Calculated properties

HfNbTiGeO$_8$ (P222, orthorhombic) by MACE-MPA-0 (machine-learned potential) (remark: doubtful: the cell and its end members may not have kept one structure) => E$_{mix}$ (ref. HfNbTi$_2$O$_8$ and HfNbGe$_2$O$_8$, both P422) -19.68 meV atom⁻¹